Crystal & Symmetry & Case & Theory & Remark & Result \\
\hline
a 5-atom Pd cluster on bare cubic TaN(100), distorted & - & unreacted with the surface & r2SCAN+rVV10 & this method missed its lab check; rests on an intact structure that is metastable against reacting with the surface; the slab's magnetism may be an artefact; a soft, vacancy-free slab, unlike the real crystal & energy of the heaped or upright form less the flat-lying form 0.64 eV \\
gaseous ZnMeI & - & name: iodo(methyl)zinc & binary-encounter-Bethe (BEB) theory on G0W0 levels//ωB97X-D3(BJ) & not checked against measurements & total electron-impact ionization cross section at 10 eV 0.0969 Å²; total electron-impact ionization cross section at 12 eV 1.14 Å²; total electron-impact ionization cross section at 15 eV 2.96 Å²; total electron-impact ionization cross section at 20 eV 5.65 Å²; total electron-impact ionization cross section at 30 eV 9.10 Å²; total electron-impact ionization cross section at 50 eV 11.4 Å² \\
Bi_Mo in free-standing monolayer 2H-MoSe₂ & - & - & hybrid DFT (HSE06) & such sites, shapes and spins missed their lab check & Bader charge of the Bi atom (charge -1) 1.16 e; net spin moment (charge -2) 1 μB \\
reconstructed amorphous Al₂O₃ with F & - & one impact of a neutral 50 eV Ar atom, normal impact, in-plane distance from the aim point 0.41 Å for Al (depth 1.6 Å) and 1.94 Å for O (depth 0.8 Å), sample at 0 K, depths referenced to the topmost host atom, negative outward & r2SCAN molecular dynamics & one trajectory, not a mean; a learned potential made the glass & depth of the projectile (at 0.8 fs) -2.24 Å; depth of the projectile (at 5 fs) -1.59 Å; depth of the projectile (at 9.2 fs) -0.94 Å; depth of the projectile (at 13.4 fs) -0.30 Å; depth of the projectile (at 18.7 fs) 0.39 Å; depth of the projectile (at 19.6 fs) 0.47 Å \\
In-Ga-O in the amorphous phase (In:Ga at. ratio 2:1) & - & O atom (neighbours Ga at 1.82 Å (which has 4 O), Ga at 1.94 Å (5 O), In at 2.16 Å (6 O)), melt-quench model no. 5, without defects, 1 eV smearing, energy calibration from the experimental ZnO peak position & LAK with a full core hole on r2SCAN geometries & not checked against measurements; a learned potential made the glass & peak cross-section of the O K-edge absorption (1st of 3 peaks) 1.00 Mb; peak cross-section of the O K-edge absorption (2nd of 3 peaks) 0.96 Mb; peak cross-section of the O K-edge absorption (3rd of 3 peaks) 0.39 Mb \\
the gas-phase ligand exchange RhHF5 + BH3 → RhH2F4 + BH2F & - & - & r2SCAN-D4//ωB97X-D3(BJ) & not checked against measurements; a species has a lower, rearranged form; a species is a high-lying quartet, not what would really form & reaction enthalpy at 298 K -149.4 kJ/mol \\
Ni & Fm-3m & free-standing 0.99 nm diameter [110] nanowire, 18 atoms per repeat & DFT (PBEsol) & this method missed its lab check on elements' work functions & work function 4.86 eV \\
Si dangling bond with three N back-bonds plus an added Cl atom near the interface between Si₃N₄ and the polar faces of Al₀.₂₅Ga₀.₇₅N & - & Si₃N₄/Al₀.₂₅Ga₀.₇₅N interface #2 (N-polar, (0001̄)), 5.1 Å on the amorphous Si₃N₄ side & HISS & one site in one model; the site was built around H, so may be tight; a lower structure may be missing; not checked against measurements & binding energy (positive if bound) relative to a free Cl atom (charge 0 before and after) 3.75 eV; binding energy (positive if bound) relative to a free Cl atom (Fermi level at the VBM of Al0.25Ga0.75N) 1.55 eV; binding energy (positive if bound) relative to a free Cl atom (Fermi level at mid-gap of Al0.25Ga0.75N) 3.75 eV; binding energy (positive if bound) relative to a free Cl atom (Fermi level at the CBM of Al0.25Ga0.75N) 2.91 eV \\
GaN (0001) face bearing NH₃ on one in four first-layer Ga atoms and NH₂ on all the others, once it has adsorbed 5.7 HF/nm² & - & simulation cell with a 1.05 nm² cross-section parallel to the surface & r2SCAN+rVV10 & the polar slab has an unscreened field & mean Bader charge (added F bonded to 1 Ga) -0.78 e; mean F-Ga bond length (added F bonded to 1 Ga) 1.813 Å \\
Al₂La & Fd3̄m, cubic & Al lattice sites left vacant at random, defect-to-lattice-site ratio 5.9:100, corresponding to 9% of the aluminum positions & DFT (PBEsol) & - & typical distance from La to the nearest La 3.44 Å; typical distance from La to the nearest Al 3.29 Å; typical distance from Al to the nearest Al 2.81 Å \\
reaction Pt(CH3)2(cod)(g) + 10 H2O(g) → Pt(s) + 10 CO(g) + 19 H2(g) & - & cod: 1,5-cyclooctadiene & optB88-vdW//rev-vdW-DF2 & this method missed its lab check, putting depositions too far uphill & electronic reaction energy 16.45 eV; reaction free energy with each gas at 1 bar (200 °C) 1.12 eV; reaction free energy with each gas at 1 bar (300 °C) -1.23 eV; reaction free energy with each gas at 1 bar (400 °C) -3.63 eV \\
α-cristobalite SiO₂(101) at a hydroxyl coverage of 4.9 nm⁻² (one OH per silanol Si) & - & reaction O-H* + BCl3 + pyridine → O-BCl2* + pyridine·HCl (first ligand exchange), calculated in a cell of 1.63 square nanometers & HSE06-D3(BJ)//r2SCAN+rVV10 & r2SCAN+rVV10 missed its lab check on barriers; a higher saddle may lie on the way; the saddle covers only a later part of the step & activation barrier (from the start of the path) 0.16 eV; transition-state energy (relative to the separated reactants) -2.63 eV; overall barrier (largest rise from any state to a later one, desorption included) 1.60 eV \\
CF₃CHO adsorbate on Rh(100) & - & - & r2SCAN+rVV10//rev-vdW-DF2 & the same calculation in rev-vdW-DF2 missed its lab check on binding energies & harmonic free energy of adsorption at 10 Pa (200 °C) -0.57 eV; harmonic free energy of adsorption at 10 Pa (300 °C) -0.28 eV; harmonic free energy of adsorption at 10 Pa (400 °C) 0.00 eV \\
the reaction CH3CH2I* → CH2CH2I* + H* on Mo(110) precovered with 10.7 O per nm² & - & 1.12 nm² cell & RPBE//rev-vdW-DF2 & the layer has a lower arrangement that the search missed; the barrier may be too high, as the path starts above the reactants' lowest state; the layer rearranges into a higher form than its reference, and a lower one may exist; further bonds break past the saddle & activation barrier from the adsorbed reactant 1.58 eV \\
2-atom Fe cluster on CH₃-terminated Si(111), with one CH₃ per top-layer Si atom & - & best structure from the search, no reaction with the substrate & r2SCAN+rVV10 & this method missed its lab check; an atom lies within the surface; the lowest form lies wholly beneath the top layer; the flat form isn't level & energy per atom relative to the bulk metal 1.57 eV; binding energy per atom against free atoms (positive if bound) 3.31 eV \\
2×1-reconstructed Ge(100) with each dimer atom terminated by one H & - & reaction Ge-H* + Ti(OiPr)4 → Ge-OiPr* + TiH(OiPr)3 (ligand's swap with surface hydrogen), cell cross-section 1.28 nm² parallel to the surface & RPBE//r2SCAN+rVV10 & not checked against measurements; crowded by its periodic images & activation barrier (from the adsorbed state) 1.88 eV; transition-state energy (relative to the separated reactants) 2.39 eV; reverse barrier (from the adsorbed products) -0.01 eV \\
BN & F-43m & C on N's site next to Mg on B's site, charge +1, spin 1/2, about C1 symmetry, nucleus: N with 4 B at 1.55 to 1.57 Å, 2.39 Å from the atom with the most spin & PBEsol on HSE06 geometries & probably depends on the cell's size & isotropic ¹⁴N hyperfine coupling a 2.81 MHz; axial ¹⁴N hyperfine coupling b (A∥ = a + 2b) 2.84 MHz; quadrupole coupling eQVzz/h of ¹⁴N 0.27 MHz; net spin on the atom (in its Voronoi cell) 0.045 electrons \\
InP (F-43m) with Sc on 1.56% of the In sites (3.1×10²⁰ cm⁻³) & - & periodic array of neutral dopants, at the undoped r2SCAN+rVV10 lattice, no spin-orbit coupling & DFT (r2SCAN) & not checked against measurements & shift of the valence band edge on doping (aligned at the host's cores) -0.031 eV; spectral weight kept by the valence band edge 97 %; share of the valence band edge on Sc 1.1 %; shift of the conduction band edge on doping (aligned at the host's cores) 0.032 eV; spectral weight kept by the conduction band edge 98 %; share of the conduction band edge on Sc 0.1 % \\
rutile GeO2 (P42/mnm) with Zr on 4.17% of the Ge sites (1.5×10²¹ cm⁻³) & - & periodic array of neutral dopants, at the undoped r2SCAN lattice, no spin-orbit coupling & TASK on r2SCAN geometries & the same calculation in HSE06 missed its lab check & computed change in the band gap on doping (between the host-like band edges) 0.236 eV \\
monoclinic HfO₂ & - & pair made of a Ti atom occupying a Hf lattice site and a Sr atom occupying a Hf lattice site, charge -1, spin 1/2, about C1 symmetry, nucleus: O with 3 Hf at 2.05 to 2.12 Å, 2.68 Å from the atom with the most spin & DD-PBE0 on HSE06 geometries & this charge is never the stable one & isotropic ¹⁷O hyperfine coupling a -5.45 MHz; axial ¹⁷O hyperfine coupling b (A∥ = a + 2b) -4.28 MHz; net spin on the atom (in its Voronoi cell) 0.024 electrons \\
(C5H5)Hf[N(CH3)2]3 adsorbed on a bare Cu(100) slab & - & molecularly adsorbed at 0.99 per nm² & rev-vdW-DF2 & the same calculation in r2SCAN+rVV10 missed its lab check & adsorption energy (negative if bound) -1.08 eV \\
(1̄11) face of bare monoclinic ZrO₂ & - & ordered monolayer of the phosphonic acid C12H11O3P (R-PO(OH)2 → RPO3H* + H*, R = biphenyl-4-yl, H* on a surface anion) & r2SCAN+rVV10 on rev-vdW-DF2 geometries & not checked against measurements; a small difference, which magnifies errors; at one density or more, a proton has passed between the heads, so the equation gives their average form; at one density or more, protons moved, so the layer isn't quite the equation's product & reaction energy per added molecule (on going from 2.25 to 4.51 per nm², negative if favourable) -2.6 eV \\
low-density a-InGaZnO₄ (4.75 g/cm³) with interstitial H & - & structure 2, 168 atoms per cell & HSE06 + transition-state theory with r2SCAN prefactors & a learned potential made the glass; the activation energy is too high, to judge by measurements & log10 of the diffusivity's Arrhenius prefactor in cm²/s (charge +1, 100 to 400 °C) -1.5 \\
rutile GeO2 & P42/mnm & Sc on Ge's site, in its lowest form at each charge & DD-r2SCAN & not checked against measurements & relaxation volume (charge 0) 9.9 Å³ \\